| crystal | space group | case | method | remark | result |
|---|---|---|---|---|---|
| beta-Si3N4 | P63/m | interstitial Ir, in its lowest form at each charge | HSE06 | the supercell may bias an open shell's anisotropy; not checked against measurements | slope of defect formation energy vs. (001) biaxial tensile strain, charge state +1, Fermi level at VBM -67 meV/%; strain derivative of the defect formation energy under uniaxial tension along [100], charge state +1, Fermi level at the VBM -19 meV/% |
| alpha-Al₂O₃ | - | Rh_Al center, ground-state configuration in each charge state | r²SCAN | the supercell may bias an open shell's anisotropy; not checked against measurements | slope of defect formation energy vs. (001) biaxial tensile strain, charge state +1, Fermi level at VBM -66 meV/%; strain derivative of the defect formation energy under uniaxial tension along [100], charge state +1, Fermi level at the VBM -23 meV/% |
| InGaZnO₄ | P2/m | Cr_Ga center, no cation disorder, lowest-energy defect geometry at each charge | r²SCAN | the supercell may bias an open shell's anisotropy; not checked against measurements | slope of defect formation energy vs. (001) biaxial tensile strain, charge state +2, Fermi level at VBM 99 meV/%; strain derivative of the defect formation energy under uniaxial tension along [100], charge state +2, Fermi level at the VBM 5 meV/% |
| monoclinic HfO₂ | P2₁/c | Si_Hf center, ground-state configuration in each charge state | DD-r2SCAN | the supercell may bias an open shell's anisotropy; not checked against measurements | slope of defect formation energy vs. (001) biaxial tensile strain, charge state +1, Fermi level at VBM 225 meV/%; strain derivative of the defect formation energy under uniaxial tension along [100], charge state +1, Fermi level at the VBM 86 meV/% |
| c-In₂O₃ | - | N_O–Hᵢ complex, ground-state configuration in each charge state | HSE06 | the pair may not be bound; the supercell may bias an open shell's anisotropy; not checked against measurements | lowest (most negative or least positive) strain derivative of the formation energy among defect orientations, (001) biaxial tension, charge state +3, Fermi level at the valence band maximum -224 meV/%; biaxial strain coefficient of the defect formation energy ((001) plane, tensile positive), highest value over all orientations, charge state +3, Fermi energy at the valence-band edge -71 meV/%; dE_f/dε for uniaxial stress ∥ [110] (ε > 0 in tension, q = +3, EF = E_VBM, min. over orientations) -96 meV/%; formation energy change per unit tensile strain under [110] uniaxial stress, highest value over orientations, q = +3, EF at the valence band maximum -4 meV/% |
| monoclinic ZrO2 | P21/c | Os on Zr's site, in its lowest form at each charge | DD-r2SCAN | the supercell may bias an open shell's anisotropy; not checked against measurements | slope of defect formation energy vs. (001) biaxial tensile strain, charge state +1, Fermi level at VBM 156 meV/%; strain derivative of the defect formation energy under uniaxial tension along [100], charge state +1, Fermi level at the VBM 41 meV/% |
| monoclinic Ga₂O₃ | - | N_O–Si_Ga complex, ground-state configuration in each charge state | HSE06 | the pair may not be bound; the supercell may bias an open shell's anisotropy; not checked against measurements | slope of defect formation energy vs. (001) biaxial tensile strain, charge state +1, Fermi level at VBM -1 meV/%; strain derivative of the defect formation energy under uniaxial tension along [100], charge state +1, Fermi level at the VBM -6 meV/% |
| α-quartz SiO₂ | P3₂21 | V_O–V_O complex, ground-state configuration in each charge state | HSE06 | the supercell may bias an open shell's anisotropy; not checked against measurements | slope of defect formation energy vs. (001) biaxial tensile strain, charge state -1, Fermi level at VBM 67 meV/%; dE_f/dε for uniaxial stress ∥ [100] (ε > 0 in tension, q = -1, EF = E_VBM, min. over orientations) 26 meV/%; formation energy change per unit tensile strain under [100] uniaxial stress, highest value over orientations, q = -1, EF at the valence band maximum 35 meV/% |
| MgO | Fm-3m | vacancy of O next to a vacancy of O, in its lowest form at each charge | r²SCAN | the supercell may bias an open shell's anisotropy; not checked against measurements | lowest (most negative or least positive) strain derivative of the formation energy among defect orientations, (001) biaxial tension, charge state +1, Fermi level at the valence band maximum -73 meV/%; biaxial strain coefficient of the defect formation energy ((001) plane, tensile positive), highest value over all orientations, charge state +1, Fermi energy at the valence-band edge -56 meV/%; dE_f/dε for uniaxial stress ∥ [110] (ε > 0 in tension, q = +1, EF = E_VBM, min. over orientations) -34 meV/%; formation energy change per unit tensile strain under [110] uniaxial stress, highest value over orientations, q = +1, EF at the valence band maximum -21 meV/% |